Computed values

formula, space group, system, method, remark, formation energy E_f [eV]
ZrCuSiP, P4/nmm, "neutral H interstitial, 32-atom cell, from the pure elements", PBEsol, -, 0.8
IrO2, P42/mnm, "neutral O vacancy, 24-atom cell, O-rich", r²SCAN, -, 3.7
ordered Ti0.5Zr0.5N, R-3m, "neutral titanium-site vacancy, pure-element reservoirs, 28-atom supercell", MACE-MPA-0 (machine-learned potential), -, 3.3
Mo1 Se1 Te1, P-6m2, "neutral selenium-on-molybdenum antisite defect (next to 6 Se), pure-element reservoirs, 24-atom supercell", r2SCAN+rVV10, doubtful: it includes the strain energy of another functional's geometry, 4.7
Mn2 Ni5 Pt1, P4/mmm, "neutral nickel-site vacancy (next to 4 Mn, 6 Ni and 2 Pt), pure-element reservoirs, 32-atom supercell", MACE-MPA-0 (machine-learned potential), -, 1.6
Bi1 Sb5 Te9, P1, "neutral antimony-on-tellurium antisite defect (site 9 of 9), pure-element reservoirs, 30-atom supercell", revPBE+D3(BJ), doubtful: it includes the strain energy of another functional's geometry, 0.8
Mo6AlSi, Pm-3, "neutral Al vacancy, 32-atom cell, from the pure elements", PET-MAD-S 1.6 (machine-learned potential), -, 3.9
ordered Ge0.7Si0.3, Cm, "neutral silicon-site vacancy (site 3 of 3), supercell of 30 atoms, under silicon-rich conditions", LDA, doubtful: it includes the strain energy of another functional's geometry, 2.7
ordered W0.25Mo0.75N, P-6m2, "neutral hydrogen interstitial defect, pure-element reservoirs, 32-atom supercell", vdW-DF-C09, doubtful: it includes the strain energy of another functional's geometry, 1.4
Hf2 S6 Ti1, -, "neutral hafnium-on-titanium antisite defect in a sheet, pure-element reservoirs, 36-atom supercell", PET-OMat-S (machine-learned potential), -, -0.9
Ga1 La1 O3, Imma, "neutral gallium-on-lanthanum antisite defect, pure-element reservoirs, 30-atom supercell", r²SCAN, -, 6.7
ordered Hf0.5Zr0.5O2, P-4m2, "neutral oxygen-site vacancy (next to 2 Zr), pure-element reservoirs, 24-atom supercell", PBEsol, -, 6.1
ordered Ga0.5In0.5As0.5Sb0.5, P3m1, "neutral copper interstitial defect, pure-element reservoirs, 36-atom supercell", LDA, doubtful, 1.3
beta-H2NiO2, -, "neutral hydrogen-site vacancy, biaxially strained by +0.75% in the (0001) plane, supercell of 45 atoms, pure-element chemical potentials", PBEsol, doubtful: it includes the strain energy of another functional's geometry, 1.3
ordered Hf0.5Zr0.5N, P4/nmm, "neutral hafnium-site vacancy, pure-element reservoirs, 32-atom supercell", MACE-MPA-0 (machine-learned potential), -, 2.4
Ca2Be4As3P, P1, "neutral P vacancy, 50-atom cell, from the pure elements", r²SCAN, -, 4.3
Ga3 P1 Sb2, P3m1, "neutral phosphorus-site vacancy, pure-element reservoirs, 24-atom supercell", PBEsol, -, 2.2
Ge2SbAsTe5, P3m1, "neutral Te vacancy (next to 3 Ge and 3 Sb), 36-atom cell, from the pure elements", MACE-MPA-0 (machine-learned potential), doubtful: it includes the strain energy of another functional's geometry, 1.4
ZnSiN2, P3m1, "neutral Zn interstitial, 36-atom cell, from the pure elements", SevenNet-0 (machine-learned potential), -, 4.7
As2 Zr1, Pnma, "neutral zirconium-site vacancy, supercell of 24 atoms, under zirconium-rich conditions", r2SCAN+rVV10, doubtful: it includes the strain energy of another functional's geometry, 4.7
S1 Zn1, Cm, "neutral sulfur-site vacancy (site 5 of 5), supercell of 30 atoms, under zinc-rich conditions", LDA, doubtful: it includes the strain energy of another functional's geometry, 2.9
anatase-type ZrO2, -, "neutral zirconium-site vacancy, supercell of 30 atoms, under oxygen-rich conditions", SevenNet-l3i5 (machine-learned potential), -, 6.6
Ga3 Ge2, R-3m, "neutral gallium-site vacancy (next to 6 Ga and 6 Ge), supercell of 35 atoms, under gallium-rich conditions", r²SCAN, doubtful: it includes the strain energy of another functional's geometry, -0.2
N8 Ti7 W1, P-3m1, "neutral titanium-site vacancy (site 1 of 3), pure-element reservoirs, 32-atom supercell", r²SCAN, -, 2.8
Ag5 Cu1 Sn2, Pmm2, "neutral tin-site vacancy (site 1 of 2), pure-element reservoirs, 32-atom supercell", PBE, -, 1.1
ordered Ga0.5Al0.5As, P3m1, "neutral arsenic-site vacancy (next to 1 Al and 3 Ga), biaxially strained by +2.4% in the (0001) plane, supercell of 32 atoms, pure-element chemical potentials", LAK, doubtful: it includes the strain energy of another functional's geometry, 3.7
P3 Sn1, R-3m, "neutral phosphorus-site vacancy, supercell of 32 atoms, under phosphorus-rich conditions", LDA, -, 1.4
Sn2Si7C, P1, "neutral C-on-Sn antisite (site 1 of 2), 30-atom cell, from the pure elements", PET-OMat-S (machine-learned potential), -, 0.9
C, R-3m, "neutral lattice vacancy (site 2 of 2), pure-element reservoirs, 36-atom supercell", rev-vdW-DF2, -, 7.8
Ag1 Ge1 Sc1, P31m, "neutral scandium self-interstitial, pure-element reservoirs, 27-atom supercell", r2SCAN+D3(BJ)-ATM, doubtful: it includes the strain energy of another functional's geometry, 2.9
Co2 Fe1 Sb2 W1, Pmma, "neutral cobalt-site vacancy (next to 2 Fe, 5 Sb and 4 W), pure-element reservoirs, 24-atom supercell", PBEsol, -, -0.1
Mg1 O3 Zn2, P3m1, "neutral oxygen-site vacancy (site 5 of 6), pure-element reservoirs, 36-atom supercell", r²SCAN, -, 5.8